Within RPBE at r2SCAN's lattice, the point defect Al_{Zn} in ZnTe [F-43m, no. 216] (q = +1, point group T_d) is found to have a mean Al–Te distance over 4 neighbors of the defect Al atom in a 64-site cell with one k-point of 2.642 Å.